1. reaction Mo((CH3)3CN)2(N(CH3)2)2* → Mo((CH3)3CN)2(N(CH3)2)* + N(CH3)2* on Mo(111): RPBE//rev-vdW-DF2 (remark: this method puts whole depositions too far uphill) reaction energy (each species adsorbed separately) -2.56 eV
2. (101) surface of α-cristobalite SiO2 with a single-silanol density of 4.9 nm⁻², C atom (in C5H13O2Si; bonded to 2 H, C and Si) of the adsorbed product of the step O-H* + Si(nPr)(OMe)3 → O-Si(nPr)(OMe)2* + MeOH, areal coverage of 0.61 per square nanometer: HSE06 ΔSCF on r2SCAN+rVV10 geometries (remark: not checked against measurements; the product may have lower forms) core-level C 1s binding-energy shift (relative to C bonded to 2 H, C and Si in gaseous Si(nPr)(OMe)3) 0.44 eV
3. H transfer from adsorbed CH3NCH to the Ni/Si-terminated NiSi(010) surface (unit cell with b < a < c) to give CH2NCH* and H*: harmonic transition-state theory on rev-vdW-DF2 (remark: this method missed its lab check on barriers) log10 of the forward rate constant in s⁻¹ (200 °C) 5.6, log10 of the forward rate constant in s⁻¹ (300 °C) 6.8, log10 of the forward rate constant in s⁻¹ (400 °C) 7.6, log10 of the backward rate constant in s⁻¹ (300 °C, per site at unit coverages) 7.3
4. gas-phase dissociative electron attachment e⁻ + BH(OiPr) → BH⁻ + OiPr: r2SCAN-D4//ωB97X-D3(BJ) (remark: not checked against measurements) thermochemical threshold energy at 0 K 4.95 eV
5. SiF2(OH)2 → SiF(OH)2 + F (gas phase): PBE0-D3(BJ)//ωB97X-D3(BJ) (remark: not checked against measurements) bond dissociation energy at 0 K 6.77 eV
6. amorphous Al2O3 with 7.2 OH/nm², reaction O-H* + WCl5 → O-WCl4* + HCl at a full inhibitor layer of bis(dimethylamino)dimethylsilane (bound by SiMe2(NMe2)2 + H* → SiC4H12N* + C2H7N; 1.8 per nm²), 1.11 nm² slab cell, gas phase at 10 Pa: transition-state theory on HSE06-D3(BJ)//r2SCAN+rVV10 (remark: not checked against measurements; from a constrained structure, not a true saddle; one patch of a glass that a learned potential made; the slab has a lower form; the top may be a constrained point on the way into the layer; with estimated vibrations) log10 of the rate constant of the reaction from the adsorbed state in s⁻¹ (400 °C) 9.4
7. CH3CNCH3 adsorbed on Cu(111): rev-vdW-DF2 shortest bond from adsorbate C to surface Cu 1.98 Å, shortest bond from adsorbate N to surface Cu 1.98 Å, C-C bond length within the adsorbate 1.50 Å, longest C-N bond length within the adsorbate 1.46 Å
8. gas-phase reaction GaMe2(NEt2) → GaHMe2 + EtN=CHMe: CCSD(T)//PBE0-D3(BJ) (remark: not checked against measurements) reaction enthalpy at 298 K 127.2 kJ/mol
9. gas-phase dissociation Fe(CO)4(OH2)⁻ (in loosely held pieces) → Fe(CO)3(OH2)⁻ (as loosely held pieces) + CO: ωB97M-V//ωB97X-D3(BJ) (remark: not checked against measurements; the double hybrid and the other functionals disagree; a ground state's spin is unsure) dissociation energy at 0 K 1.81 eV
10. NiAl (Pm-3m), in tension along [211], other stresses relaxed: DFT-r2SCAN true tensile stress (at 21.9% tensile strain) 16.8 GPa, true tensile stress (at 22.5% tensile strain) 16.7 GPa, true tensile stress (at 23.8% tensile strain) 16.2 GPa, true tensile stress (at 25% tensile strain) 15.3 GPa
11. amorphous Si3N4 film surface (4.3 NH2/nm² and 4.3 NH/nm²) against amorphous SiO2 film surface (4.1 OH/nm²), initial uptake of MoCl5 after the inhibitor (dimethylamino)trimethylsilane (100 Pa; a full layer wherever it stays), precursor gas at 10 Pa: transition-state theory on HSE06-D3(BJ)//r2SCAN+rVV10 (no better than guessing on published processes) (remark: r2SCAN+rVV10 missed its lab check on sticking probabilities; first steps on ideal surfaces, not a film's selectivity; one patch of a glass that a learned potential made; the slab has a lower form; this approach missed its lab check on selectivity) log10 of the uptake rate on Si3N4 over that on SiO2 (250 °C) 15.2
12. Al diffusion along the coincidence interface of Cu(111) with Ta-terminated WC-type TaN(0001), matched at 4:3 surface cells, rotated by 30°, TaN strained by -0.6% and -0.6%: RPBE (remark: the same calculation in r2SCAN missed its lab check; an idealized interface) energy of the substitutional Al above the most stable state of Al there 0.00 eV, energy of the pair of substitutional Al and a vacancy on Cu sites above the most stable state of Al there 0.47 eV, energy of the Al interstitial or interstitialcy above the most stable state of Al there 0.52 eV